Computed values

r²SCAN predicts that Dy2Al (space group Pnma, No. 62) has a resistivity times mean free path along worst axis of 32.0 ×10⁻¹⁶ Ω m².

r²SCAN predicts that KCe(NH2)4 (space group C2/c, No. 15) has a magnetisation of 0.070 T.

r²SCAN predicts that K3Na3ZnF8 (space group R-3m, No. 166) has a mean Bader charge (K) of 0.87 e, a mean Bader charge (Na) of 0.90 e, a mean Bader charge (Zn) of 1.48 e and a mean Bader charge (F) of -0.85 e.

r2SCAN+rVV10 gives selenium monosulfide (space group C2, No. 5) an energy above hull of 46 meV/atom, a cohesive energy of 2.84 eV/atom and a density of 3.40 g/cm³. As measured, SeS (phase not stated) has a density of 3.056 g/cm³ (273 K).

GW (G0W0@r2SCAN) predicts that rhombohedral boron carbide has a theoretical least direct gap of 2.68 eV, a quasiparticle weight at valence top of 0.79 and a quasiparticle weight at conduction bottom of 0.78. In the lab, it shows a band gap of 2.1 eV (rhombohedral, 298 K, listed as direct).

r²SCAN predicts that Rb3LiZn2F9 (space group P-3m1, No. 164) has a plasma frequency of 0.87 eV, a rms Fermi velocity of 1.44 ×10⁵ m/s, a resistivity times mean free path of 97.8 ×10⁻¹⁶ Ω m², a lowest plasma frequency of 0.53 eV, a highest plasma frequency of 1.00 eV and a resistivity times mean free path along best axis of 75.7 ×10⁻¹⁶ Ω m².

r²SCAN gives Fe3Sn (space group Pm-3m) an absorption of a small sphere in water (400 to 700 nm) of 21 μm²/μm³ and an absorption of a small sphere in water (700 to 1350 nm) of 5.0 μm²/μm³.

r²SCAN predicts that K2In2B2P4O16(OH)2 (space group P-1, No. 2) has an electrons per atom (filled shells, H 1s) of 0.3, a band centre from the valence band top (filled shells, H 1s) of -6.49 eV, an electrons per atom (filled shells, B 2p) of 1.1, a band centre from the valence band top (filled shells, B 2p) of -6.40 eV, an electrons per atom (filled shells, P 3p) of 1.1 and a band centre from the valence band top (filled shells, P 3p) of -4.99 eV.

r2SCAN+rVV10 shifted to the HSE06 gap predicts that ordered AuBr0.75Cl0.25 (space group Cmm2, No. 35) has a refractive index at long wavelengths of 2.40, an electronic permittivity of 5.75, a refractive index at 589 nm of 2.55, a birefringence at long wavelengths of 0.108, a birefringence at 589 nm of 0.178 and an onset of direct absorption at 1 per μm of 3.02 eV.

r2SCAN+rVV10 gives BaCaNi3 (space group P3m1, No. 156) a colour CIELAB (L*) of 76, a colour CIELAB (a*) of 2, a colour CIELAB (b*) of 1 and a colour CIELAB (C*) of 2.

r²SCAN predicts that LaYGaAl (space group F-43m) has a mean interband ε2 from 800 to 2500 nm of 29.

r2SCAN+U+rVV10 shifted to the HSE06 gap predicts that CoSb2O3Cl2 (space group P-1) has a refractive index at 589 nm (at 31° from b) of 2.05, a refractive index at 589 nm (at 27° from c) of 2.13 and a refractive index at 589 nm (at 34° from a) of 2.24.

r2SCAN+rVV10 predicts that SrLa2InN (space group P4/mmm) has a resistivity times mean free path along worst axis of 38.8 ×10⁻¹⁶ Ω m².

r2SCAN+rVV10 gives CaLa2SnN (space group P4/mmm) an interband ε2 (0.5 eV) of 16, an interband ε2 (0.75 eV) of 12, an interband ε2 (1 eV) of 10, an interband ε2 (1.25 eV) of 7.5, an interband ε2 (1.5 eV) of 7.3 and an interband ε2 (2 eV) of 10.

r²SCAN predicts that Zr3TlIn2 (space group P4/mmm, No. 123) has a states at the Fermi level per eV per atom of its element (Zr 4d) of 0.88, a states at the Fermi level per eV per atom of its element (Tl 6s) of 0.039, a states at the Fermi level per eV per atom of its element (Tl 6p) of 0.18, a states at the Fermi level per eV per atom of its element (In 5s) of 0.017 and a states at the Fermi level per eV per atom of its element (In 5p) of 0.17.

r²SCAN predicts that HfCrC (space group P-62m, No. 189) has a permittivity at 633 nm (ε1) of 15 and a permittivity at 633 nm (ε2) of 32.

r2SCAN+rVV10 predicts that SrPtSb (space group P63/mmc, No. 194) has a volume of 26.6 Å³ per atom.

r²SCAN predicts that Zr6Co23 (space group Fm-3m, No. 225) has a reflectance (450 nm) of 59 %, a reflectance (550 nm) of 59 %, a reflectance (633 nm) of 60 % and a reflectance (650 nm) of 61 %.

r²SCAN gives CaAgVO4 (space group P21/m, No. 11) (remark: elastically unstable) a density of 3.59 g/cm³.

HSE06 predicts that SrAgSbSe3 (space group P21/m, No. 11) has a theoretical band gap of 1.31 eV.

r²SCAN predicts that Zr2MoIn (space group P4/mmm) has a formation energy of -0.28 eV per atom.

r²SCAN gives ordered Hf1.5Zr1.5Pt2 (space group Pm, No. 6) a mean Bader basin volume (Hf) of 16.5 Å³, a mean Bader basin volume (Zr) of 15.2 Å³ and a mean Bader basin volume (Pt) of 26.2 Å³.

r2SCAN+rVV10 gives Ba2Sb3 (space group Immm, No. 71) an electrons per atom (filled shells, Ba 5p) of 6.0, a band centre from the Fermi level (filled shells, Ba 5p) of -13.74 eV, an electrons per atom (filled shells, Sb 5s) of 1.8, a band centre from the Fermi level (filled shells, Sb 5s) of -8.88 eV, an electrons per atom (filled shells, Sb 5p) of 4.0 and a band centre from the Fermi level (filled shells, Sb 5p) of -2.17 eV.

r²SCAN gives Mg5PdSn (space group P4/mmm) an electrons per atom (filled shells, Pd 4d) of 9.7, a band centre from the Fermi level (filled shells, Pd 4d) of -3.02 eV, an electrons per atom (filled shells, Sn 5s) of 1.8, a band centre from the Fermi level (filled shells, Sn 5s) of -7.67 eV, an electrons per atom (filled shells, Sn 5p) of 4.5 and a band centre from the Fermi level (filled shells, Sn 5p) of -2.51 eV.

r²SCAN predicts that Y2Ag3Sn (space group Fmmm, No. 69) has a field gradient Vzz (Sn) of 8.07 ×10²¹ V/m² and a field gradient's asymmetry (Sn) of 0.22.

r²SCAN gives Y2Ir4GaSn3 (space group P-4m2, No. 115) a formation energy of -0.61 eV per atom.

r²SCAN predicts that the 99Ru Mössbauer spectrum of TaNbRuPt (space group Pmmm) has an isomer shift against Ru metal (Ru) of -0.07 mm/s, a quadrupole coupling (Ru) of 0.12 mm/s, a field gradient Vzz (Ru) of 1.58 ×10²¹ V/m² and a field gradient's asymmetry (Ru) of 0.56.

r²SCAN predicts that PrPtGa (space group Pnma, No. 62) has a states at the Fermi level per eV per atom of its element (Pr 5d) of 0.65, a states at the Fermi level per eV per atom of its element (Pt 5d) of 0.20, a states at the Fermi level per eV per atom of its element (Ga 4s) of 0.043 and a states at the Fermi level per eV per atom of its element (Ga 4p) of 0.57.

r²SCAN gives niobium dioxide (space group C2/m, No. 12) a colour CIELAB (L*) of 60, a colour CIELAB (a*) of -9, a colour CIELAB (b*) of 13 and a colour CIELAB (C*) of 16.

r²SCAN gives CsPtAtO6 (space group P312, No. 149) a distance to the next valence band of 0.04 eV.

HSE06 gives TlScGeI6 (space group P312, No. 149) a theoretical band gap of 2.85 eV.

r²SCAN predicts that SrSn2 (space group Fd-3m, No. 227) has a mean Bader basin volume (Sr) of 22.3 Å³ and a mean Bader basin volume (Sn) of 34.3 Å³.